Relaxed structures from a DFT study of interstitial Cr in Zn2SnO4 (P4122)

They can include metastable forms and reference structures, such as a clean host or a free molecule. Learned potentials proposed many of the starting structures, and made any amorphous part.

A periodic cell (CrO64Sn16Zn32, charge +3, net moment 3 μB), relaxed in DD-RSH-CAM:
113
Lattice="6.133 6.133 -8.6148 6.133 -6.133 -8.6148 -6.133 6.133 -8.6148" pbc="T T T"
O 6.014 4.594 -23.661
Zn 4.736 6.167 -23.696
O 4.493 3.231 -21.633
O 4.512 6.092 -21.608
O 7.681 3.211 -21.464
Zn 6.091 4.781 -21.547
O 2.877 4.596 -19.503
O 6.168 4.57 -19.451
Sn 7.52 3.097 -19.422
O 2.938 1.64 -19.25
O 6.254 1.559 -19.345
O 9.281 1.868 -19.253
O 2.909 7.696 -19.246
Zn 4.566 4.591 -18.311
O 7.741 2.938 -17.367
O 1.579 0.14 -17.279
O 7.727 0.099 -17.329
O 1.511 3.072 -17.335
O 1.421 6.078 -17.256
O 1.58 9.035 -17.315
O 4.548 0.107 -17.185
O 10.688 0.168 -17.192
Zn 0.018 1.403 -17.205
Zn 6.129 1.396 -17.239
Sn 3.077 1.474 -17.21
Sn 9.174 1.464 -17.238
O 4.491 6.19 -17.153
Sn 3.03 7.551 -17.206
Zn -0.015 7.714 -17.2
O 4.518 2.955 -17.102
Zn 1.521 10.735 -16.159
Zn 1.897 4.548 -16.005
O -0.069 4.604 -15.33
O 3.19 1.639 -15.179
O 9.343 1.672 -15.227
O 3.168 7.692 -15.17
Zn 4.73 -0.017 -15.118
O 6.073 1.539 -15.147
O -0.101 1.635 -15.137
Zn 4.803 6.095 -15.069
O -0.1 7.765 -15.088
Sn -1.474 9.238 -15.066
O 9.313 -1.561 -14.985
Sn 4.753 3.031 -15.035
Sn -1.454 3.099 -15.036
O 6.11 4.516 -15.008
Zn -1.418 6.237 -14.959
O 3.345 4.547 -14.874
Zn 1.537 1.582 -13.993
Zn 7.684 1.577 -14.004
Zn 1.528 7.672 -13.967
Zn 6.133 -1.372 -13.074
O 4.53 -2.903 -12.986
Sn 2.99 -1.409 -13.009
O 4.542 -0.115 -13.008
O 4.57 3.163 -12.99
O -1.524 3.255 -13.011
O 4.603 5.978 -12.969
Sn 9.179 -1.413 -12.945
O 1.527 -0.054 -12.911
O 7.667 -0.077 -12.891
Sn -3.05 4.709 -12.888
Zn 6.182 4.701 -12.917
O -1.532 6.045 -12.932
O 7.663 -2.873 -12.825
O 1.581 3.228 -12.796
O 7.768 3.205 -12.806
Sn 3.106 4.649 -12.846
Zn 0.001 4.732 -12.773
O 1.6 6.014 -12.833
Zn 4.675 7.575 -11.975
Zn 4.593 1.497 -11.831
Zn -1.534 1.553 -11.817
Zn -1.539 7.714 -11.842
O 2.821 -1.543 -10.972
Zn 7.552 0.068 -10.856
Sn 7.626 -3.053 -10.802
Zn 1.384 0.005 -10.768
Sn 7.589 3.077 -10.761
O -3.197 4.535 -10.849
O 2.926 4.546 -10.822
O 6.238 4.569 -10.787
O 6.208 -4.477 -10.716
O 0.088 1.564 -10.696
O 6.238 1.582 -10.704
Sn 1.463 3.033 -10.73
O 0.083 4.509 -10.746
Zn 1.336 6.071 -10.74
O 6.14 -1.606 -10.601
O 2.947 1.573 -10.646
Zn 4.386 -2.528 -10.497
Zn 4.59 4.604 -9.673
Zn -1.567 4.559 -9.638
Cr 5.905 -1.345 -8.663
O 1.595 0.08 -8.651
O 1.604 2.895 -8.698
Zn -0.008 1.384 -8.603
Sn 3.087 1.411 -8.61
O 4.68 -2.971 -8.536
O 4.682 0.103 -8.491
O -1.623 2.885 -8.502
O 4.524 2.939 -8.502
Zn 1.543 4.562 -7.576
Zn 1.595 -1.55 -7.54
O 3.206 1.595 -6.559
O -0.11 1.566 -6.484
Sn -1.481 3.038 -6.465
O -0.118 4.527 -6.475
O -2.947 4.523 -6.401
O 3.248 -1.555 -6.319
Zn 1.543 1.551 -5.391
O 1.602 -0.063 -4.22
Zn 1.393 0.011 -2.135

A periodic cell (CrO64Sn16Zn32, charge +6), relaxed in DD-RSH-CAM:
113
Lattice="6.133 6.133 -8.6148 6.133 -6.133 -8.6148 -6.133 6.133 -8.6148" pbc="T T T"
Zn 4.761 6.139 -23.695
O 4.503 3.205 -21.657
Zn 6.112 4.732 -21.574
O 4.541 6.067 -21.63
O 7.689 3.255 -21.404
Zn 4.566 7.666 -20.48
O 2.854 4.517 -19.547
Sn 7.548 3.082 -19.368
O 6.2 4.576 -19.42
O 6.246 1.553 -19.345
O 9.067 1.614 -19.259
O 2.869 7.628 -19.287
O 2.934 1.624 -19.23
Zn 4.554 4.55 -18.308
O 1.614 0.102 -17.292
Sn 9.101 1.32 -17.251
O 7.81 2.918 -17.332
Sn 3.039 7.549 -17.264
O 1.552 8.964 -17.35
O 4.609 0.004 -17.192
O 10.662 0.107 -17.21
Sn 3.177 1.334 -17.231
Zn 6.119 1.365 -17.229
O 1.584 3.218 -17.182
O 4.48 6.183 -17.199
O 4.521 2.886 -17.131
Cr 0.475 4.338 -17.109
O 1.371 5.971 -17.077
Zn 1.542 10.675 -16.158
Zn 7.712 4.37 -16.002
O 0.022 4.619 -15.379
O 9.373 1.669 -15.285
O 6.05 1.536 -15.155
O -0.078 1.612 -15.218
O 3.209 1.561 -15.214
O 3.064 7.614 -15.216
Zn 4.747 -0.05 -15.106
Sn 4.691 3.018 -15.057
Sn -1.428 3.068 -15.06
Zn 1.778 5.644 -15.147
Zn 4.814 6.053 -15.079
O -0.134 7.709 -15.136
Sn -1.476 9.228 -15.092
O -0.1 10.688 -15.06
O 9.319 -1.572 -15.015
O 6.087 4.48 -14.986
Zn -1.534 6.221 -15.048
O 3.344 4.561 -14.876
Zn 1.562 1.581 -14.051
Zn 7.655 1.561 -14.023
Zn 1.443 7.875 -13.941
Zn 6.153 -1.413 -13.184
O 1.582 5.971 -13.154
O 4.525 -2.953 -13.032
Sn 3.052 -1.448 -12.975
Sn 9.206 -1.429 -12.986
O 4.592 -0.161 -12.959
O 1.566 -0.085 -12.98
O 4.57 3.135 -12.995
O -1.494 3.239 -13.048
O -1.544 6.032 -12.989
O 7.633 -2.893 -12.915
O 7.672 -0.119 -12.94
Sn -3.044 4.678 -12.896
Zn 6.166 4.726 -12.914
O 4.601 6.03 -12.903
O 1.598 3.218 -12.826
O 7.783 3.177 -12.833
Sn 3.161 4.636 -12.838
Zn -0.016 4.744 -12.774
Zn 4.584 1.499 -11.866
Zn -1.508 7.69 -11.876
Zn 4.576 7.672 -11.838
Sn 7.633 -3.132 -10.957
Zn 1.306 0.048 -11.005
O 2.815 -1.516 -10.912
Zn 7.532 0.042 -10.946
O -3.195 4.494 -10.865
Sn 1.43 3.04 -10.795
Sn 7.568 3.043 -10.794
O 0.092 4.54 -10.795
O 6.239 4.544 -10.811
O 2.884 4.561 -10.838
O 2.866 1.521 -10.663
O 6.22 1.531 -10.719
O 0.053 1.562 -10.724
Zn 1.362 6.094 -10.71
O 6.26 -4.507 -10.649
O 6.323 -1.56 -10.304
Zn 4.302 -1.348 -9.794
Zn -1.554 4.517 -9.684
Zn 4.592 4.582 -9.728
Zn -0.125 1.456 -8.686
O 1.531 2.863 -8.744
O 1.515 6.15 -8.661
Zn 6.126 -4.918 -8.632
O 4.514 0.146 -8.575
Sn 3.074 1.541 -8.639
Zn 6.067 1.493 -8.646
O 5.02 -2.762 -8.505
O 1.569 0.014 -8.472
O -1.656 2.871 -8.52
O 4.526 2.971 -8.533
Zn 1.512 4.507 -7.556
O -0.13 1.517 -6.573
O 3.157 1.615 -6.599
Sn -1.516 2.986 -6.47
O -0.149 4.47 -6.514
O -2.955 4.472 -6.386
O 3.284 -1.585 -6.349
Zn 1.501 1.499 -5.442
O 1.616 -0.081 -4.244
Zn 1.413 -0.042 -2.162

A periodic cell (CrO64Sn16Zn32, charge +6), relaxed in HSE06 with forces of up to 0.17 eV/Å left:
113
Lattice="6.133 6.133 -8.6148 6.133 -6.133 -8.6148 -6.133 6.133 -8.6148" pbc="T T T"
Zn 4.773 6.137 -23.693
O 4.514 3.205 -21.645
Zn 6.117 4.741 -21.57
O 4.552 6.082 -21.629
O 7.685 3.258 -21.414
Zn 4.558 7.672 -20.477
O 2.855 4.526 -19.531
Sn 7.542 3.081 -19.366
O 6.183 4.58 -19.416
O 6.232 1.544 -19.346
O 9.07 1.608 -19.27
O 2.871 7.62 -19.302
O 2.936 1.61 -19.247
Zn 4.543 4.542 -18.308
O 1.608 0.081 -17.294
O 7.809 2.928 -17.32
Sn 3.035 7.538 -17.271
O 1.546 8.971 -17.338
O 4.613 -0.01 -17.194
O 10.668 0.087 -17.206
Sn 3.173 1.329 -17.23
Sn 9.109 1.322 -17.249
Zn 6.12 1.36 -17.229
O 1.598 3.206 -17.181
O 4.485 6.164 -17.194
O 4.528 2.888 -17.143
Cr 0.474 4.333 -17.107
O 1.38 5.972 -17.074
Zn 1.551 10.669 -16.163
Zn 7.711 4.422 -16.037
O 0.023 4.617 -15.369
O 9.368 1.649 -15.263
O 6.063 1.527 -15.156
O -0.061 1.608 -15.22
O 3.207 1.556 -15.201
O 3.072 7.62 -15.206
Zn 4.758 -0.051 -15.108
Sn 4.702 3.017 -15.057
Sn -1.435 3.061 -15.054
Zn 1.774 5.65 -15.142
Zn 4.816 6.051 -15.081
O -0.116 7.695 -15.139
Sn -1.463 9.227 -15.093
O -0.079 10.693 -15.06
O 9.324 -1.568 -15.023
O 6.102 4.491 -14.991
Zn -1.527 6.217 -15.041
O 3.337 4.563 -14.885
Zn 1.566 1.589 -14.045
Zn 7.664 1.572 -14.031
Zn 1.451 7.882 -13.943
Zn 6.156 -1.403 -13.175
O 1.575 5.992 -13.145
O 4.54 -2.952 -13.018
Sn 3.056 -1.436 -12.977
Sn 9.207 -1.419 -12.98
O 1.561 -0.064 -12.965
O 4.605 -0.144 -12.954
O 4.579 3.136 -12.984
O -1.493 3.235 -13.034
O -1.537 6.047 -12.987
O 7.628 -2.897 -12.93
O 7.668 -0.101 -12.946
Sn -3.047 4.687 -12.898
Zn 6.167 4.74 -12.92
O 4.606 6.05 -12.908
O 1.584 3.223 -12.839
O 7.773 3.178 -12.842
Sn 3.163 4.643 -12.833
Zn -0.017 4.754 -12.777
Zn 4.574 1.503 -11.861
Zn -1.514 7.694 -11.873
Zn 4.574 7.678 -11.835
Sn 7.63 -3.135 -10.963
Zn 1.301 0.043 -10.977
Zn 7.518 0.04 -10.954
O 2.817 -1.51 -10.903
O -3.198 4.5 -10.855
Sn 1.419 3.039 -10.794
Sn 7.557 3.04 -10.792
O 0.075 4.546 -10.793
O 6.218 4.549 -10.814
O 2.882 4.567 -10.825
O 2.869 1.514 -10.678
O 6.202 1.52 -10.714
O 0.036 1.554 -10.723
Zn 1.356 6.096 -10.714
O 6.243 -4.513 -10.642
O 6.31 -1.557 -10.316
Zn 4.301 -1.367 -9.796
Zn -1.562 4.509 -9.683
Zn 4.583 4.574 -9.725
Zn -0.112 1.429 -8.681
O 1.524 2.867 -8.731
O 1.513 6.142 -8.66
Zn 6.127 -4.932 -8.628
O 4.518 0.121 -8.57
Sn 3.063 1.524 -8.642
Zn 6.065 1.487 -8.648
O 5.007 -2.787 -8.515
O 1.531 0.017 -8.534
O -1.642 2.863 -8.532
O 4.529 2.966 -8.542
Zn 1.525 4.508 -7.556
O -0.107 1.502 -6.578
O 3.157 1.606 -6.589
Sn -1.505 2.988 -6.468
O -0.13 4.474 -6.515
O 3.276 -1.573 -6.362
O -2.951 4.484 -6.397
Zn 1.511 1.502 -5.443
O 1.607 -0.06 -4.239
Zn 1.401 -0.044 -2.16
